DFT results

r2SCAN meta-GGA gives Ca3O5C in I4/mcm a hole self-trapping energy of 0.59 eV and a hole polaron level depth (ε_pol − E_VBM) of 2.17 eV.

HSE06 hybrid DFT predicts that GaAsO4 in Imma has a total magnetic moment per atom of 0.00 μB/atom.

r2SCAN meta-GGA gives WScC2 in I41/amd a calculated band gap Eg of 0.00 eV.

r2SCAN meta-GGA gives GaFe2Te in P-62m a bulk modulus B of 45 GPa.

HSE06 hybrid DFT gives BaGe4O9 in P-6c2 a calculated direct gap Eg^dir of 5.05 eV and a calculated Eg (with SOC) of 4.92 eV.

r2SCAN+U, scaled to measurement gives MgS in P63/mmc a r2SCAN+U-derived photon energy of Mn(II) emission of 1.82 eV.

r2SCAN+rVV10 gives the (0001) Ga2PtK surface in P-3m1 a surface energy σ of 0.19 J m⁻².

r2SCAN meta-GGA predicts that CsZr22Si16Te4 in Cmmm has a formation energy of -0.93 eV per atom.

HSE06 hybrid DFT predicts that YTl3O6 in Ia-3 has a total magnetic moment per atom of 0.00 μB/atom.

HSE06 hybrid DFT gives Mo6Mg2BiCeO24 in P21 a calculated direct gap Eg^dir of 2.14 eV.

r2SCAN+rVV10 predicts that In2Lu4Se7 in P21/m has a density of 7.14 g/cm3, a signed distance to the hull of all other phases (positive above) of 97 meV atom⁻¹ and a cohesive energy of the solid of 4.87 eV per atom.

r2SCAN+rVV10 predicts that InHg2LiTe4 in I-42m has a formation energy of -0.45 eV per atom.

r2SCAN meta-GGA gives ThY2O4ClF in P-3m1 a density of 6.05 g/cm3, a signed distance to the hull of all other phases (positive above) of 60 meV atom⁻¹ and a cohesive energy of the solid of 6.97 eV per atom.

r2SCAN, over all directions gives MgLi5NaTe4 in C2/c an effective mass of electrons of 0.43 m₀.

r2SCAN meta-GGA predicts that Hf12BaP15 in P-62m has a volume of 21.5 Å³ per atom.

r2SCAN meta-GGA gives Y2Pt5Ga4 in P-3m1 a density of 11.70 g/cm3, a signed distance to the hull of all other phases (positive above) of 48 meV atom⁻¹, a cohesive energy of the solid of 5.35 eV per atom and a N(EF) of 0.42 per eV per atom.

r2SCAN+rVV10 gives Cs2Li6Sb2Te in R-3m a total magnetic moment per atom of 0.00 μB/atom.

rev-vdW-DF2 predicts that CsNaS in P63/mmc has a calculated band gap Eg of 2.10 eV.

r2SCAN meta-GGA predicts that Cu6InO8 in Fm-3m has a maximum local magnetic moment of 0.54 μ_B, a saturation magnetic polarisation Js of 0.05 T, a spin polarization ratio at the Fermi energy (absolute value) of 4 % and a lowest energy among non-FM spin configurations, referenced to FM of -44 meV per magnetic atom.

r2SCAN+rVV10 predicts that Pb4BiMn5Te10 in C2/m has a formation energy of -0.42 eV per atom.

r2SCAN meta-GGA predicts that Y4Ca5Ge10 in Cmmm has a bulk modulus B of 63 GPa.

r2SCAN+rVV10 gives the (110) AlZnHgCuTe4 surface in I-4 a surface energy σ of 0.44 J m⁻².

r2SCAN meta-GGA gives the (101) CoNi3Te8 surface in Pmma (no spin) a surface energy σ of 0.41 J m⁻².

r2SCAN meta-GGA gives ordered GeTe0.4S1.6 in I-4 a volume of 26.9 Å³ per atom.